DFT results

Zr3Nb3C2N4 (P4mm), Pb substituting for Nb (site 1 of 3), 1 in 12 by DFT-HSE06 → density of states within about 0.4 eV of the Fermi level 0.278 states/eV per atom
Mg3NbCo8 (P3m1), neutral Co vacancy (site 4 of 4), 36-atom cell by DFT-r2SCAN → density of states within about 0.4 eV of the Fermi level 0.821 states/eV per atom, spin polarisation near the Fermi level -46.87 %, net spin moment of the cell 34.83 μB, largest spin moment on one atom 1.852 μB